First-principles data

[RPBE//rev-vdW-DF2] the reaction Cu(P(CH3)3)(acac)* + H* → Cu(P(CH3)3)* + Hacac* on Al/Cu-terminated θ-CuAl2(101), Hacac: acetylacetone (enol), acac: acetylacetonate (remark: this method puts whole depositions too far uphill): energy change of the surface reaction, each species adsorbed on its own = 0.13 eV
[HSE06 on r2SCAN geometries] amorphous Ga-Zn oxide (Ga:Zn = 2:1), Ga atom (bonded to 4 O; 3.30 Å from the defect) at an O vacancy (charge +2; the missing O was bonded to 3 Ga; nearest metals Ga at 2.7 Å, Ga at 2.7 Å, Ga at 3.3 Å, Zn at 3.3 Å and Ga at 3.3 Å) (remark: such values missed their lab check; a learned potential made the glass): ⁷¹Ga C_Q = -20.8 MHz
[RPBE//rev-vdW-DF2] dissociation of adsorbed AlCl₃ into adsorbed AlCl₂ and Cl on Mo(110) (remark: this method puts whole depositions too far uphill): energy change of the surface reaction, each species adsorbed on its own = -0.30 eV
[HSE06] interstitial Si near the interface of HfO2/SiO2 on Si(001), 2.6 Å into the amorphous SiO2 from interface 1, the upper (001) face of Si against SiO2, bonded to 2 O at charge +2, bonded to 1 O + 2 Si at charge -2 (remark: one site in one model; one charge is only metastable; includes a wider rearrangement of the stack; the defect moves or rebonds away from this site; its depth differs with its charge; this method missed its lab check): E(+2/0) − E_V, with E_V of Si = -0.53 eV, depth of the (+2/0) transition level below the Si conduction band edge = 1.65 eV, +2/0 trap level above the valence band edge of amorphous SiO₂ = 3.24 eV, conduction band minimum of amorphous SiO₂ minus the (+2/0) charge transition level = 4.23 eV, +2/0 trap level above the valence band edge of amorphous HfO₂ = 2.67 eV, conduction band minimum of amorphous HfO₂ minus the (+2/0) charge transition level = 2.89 eV
[r2SCAN+rVV10//rev-vdW-DF2] C₂H₄* → CH₂CH* + H* on the Al-terminated NiAl(100) surface (remark: not checked against measurements): energy change of the surface reaction, each species adsorbed on its own = 0.05 eV
[r2SCAN] cuprite Cu₂O, defect pair of a Cl substitutional on O and a Cl substitutional on O, defect charge of -2 (remark: such values missed their lab check, which had only other elements): initial-state ΔE_B(Cu 2p) w.r.t. perfect crystal (one atom at r = 4.8 Å from defect center, higher-valued of 2 site types at this r) = -1.02 eV
[r2SCAN+rVV10] hydroxyl-covered α-phase Al₂O₃(0001), terminal OH 5.1 nm⁻², bridging OH 5.1 nm⁻², etch step *Al + *OH + HCl(g) → *Al-Cl + H2O(g) (HCl turning OH into H2O), periodic slab with a lateral area of 1.37 nm² (remark: not checked against measurements; a barrierless path may exist; a higher saddle may lie on the way; the saddle covers only a later part of the step): activation barrier with respect to the path's initial configuration = 0.05 eV, barrier height relative to the separated reactants = -0.75 eV, max(E_later − E_earlier) over all pairs of states on the reaction pathway, desorption included = 0.87 eV
[r2SCAN] amorphous In-Zn-O with In:Zn = 5:1, O atom (bonded to 3 In and 1 Zn at 2.02 to 2.63 Å), defect-free quenched configuration #5 (remark: such values missed their lab check; a learned potential made the glass): ¹⁷O C_Q = 3.15 MHz, quadrupolar asymmetry parameter η_Q = 0.64
[PBE0-D3(BJ) on r2SCAN+rVV10 geometries] Al₂SiO₅ in the amorphous state, reaction Si-O + HCl → Si-Cl + H-O of one molecule with one Si-O bond, at one 1.57 Å bond of the attacked SiO4 unit, selected for low transition-state energy, the leaving O bridging 1 Si and 1 Al at an angle of 134° (remark: a learned potential made the glass): calculated zone-center band gap of the bare supercell before adding the molecule = 6.62 eV, calculated band gap E_g of the simulation cell (Γ point, pre-reactive complex) = 6.51 eV
[r2SCAN+rVV10] a free-standing (110) film of 6 cation layers cut from rutile (P42/mnm) TiO2, 2×1 cell, bare, doped with 1 Ge for Ti per 38 Å² cell, dopants in the outermost cation layer (remark: this method missed its lab check): segregation energy per Ge atom from the film center, negative if favored = -0.062 eV per Ge
[HSE06 at r2SCAN's lattice] MgO (Fm-3m), Ti on Mg's site next to interstitial H, charge +1, C3v symmetry, local vibrational mode: the 2nd highest of 2, 2-fold degenerate: harmonic frequency = 1472 1/cm
[r2SCAN+rVV10] β-Si3N4(0001) with 6.0 OH and 6.0 NH per nm², band of the bend of NH bonded to two Si (mixed with the antisymmetric Si-N stretch of NH bonded to two Si; 2 modes per cell) at the reacting site after the step O-H* + HfCl4 → O-HfCl3* + HCl, 1.5 nm² cell (remark: such values missed their lab check in r2SCAN+rVV10; the product may have lower forms): harmonic vibrational frequency (intensity-weighted average) = 1189 1/cm, vibrational wavenumber in the harmonic approximation with hydrogen exchanged for deuterium = 1038 1/cm
[HSE06] Ge4SeS3 (P-1), interstitial Mg, an ordered alloy: nearest-neighbour distance d_NN of Mg (neighbour: S), charge +2 = 2.39 Å
[HSE06-D3(BJ)//r2SCAN+rVV10 with a ωB97M-V cluster correction] SiO₂ (amorphous, free surface OH: 1.4 nm⁻²), etch step (*O)SiF3 + HCl(g) → *OH + SiClF3(g) (HCl breaking the last Si-O back bond; once the site has reacted with 2 HF), four-coordinate Si site, Si-F = 1.56/1.57/1.58 Å and Si-O = 1.59 Å in the initial state, 1.59 Å bond dissociates, 1.45 nm² periodic cell (remark: r2SCAN+rVV10 missed its lab check on barriers; one patch of a glass that a learned potential made; one site of one small amorphous model; the surface is metastable, as it has a lower form): barrier height ΔE‡ above the adsorbed pre-reaction complex = 1.39 eV, barrier height relative to the separated reactants = 1.17 eV, reverse barrier height measured from the adsorbed product state = 1.01 eV, max(E_later − E_earlier) over all pairs of states on the reaction pathway, desorption included = 1.39 eV
[HSE06-D3(BJ)//r2SCAN+rVV10] InN(0001) with H background coverage around the reaction site, reaction SiH2(g) + NH2* → NH(SiH3)* (insertion in a surface bond) at a surface In atom, θ(H) = 3/4, H adsorbed on a neighbouring In atom, in-plane cell area 1.30 nm² (remark: not checked against measurements; a higher saddle may lie on the way; the surface rearranged as it relaxed): ΔE‡ (from the adsorbed state) = 3.53 eV, reverse barrier = 2.67 eV
[HSE06-D3(BJ)//r2SCAN+rVV10] HfF₄ (-111) surface, reaction Hf(C2H5)2* + F* + Zn(C2H5)2(g) → Hf(C2H5)3* + ZnF(C2H5)(g) at a top Hf atom (originally bonded to 6 F), lateral cell area of 1.78 nm² (remark: not checked against measurements): ΔE of ligand uptake = 1.83 eV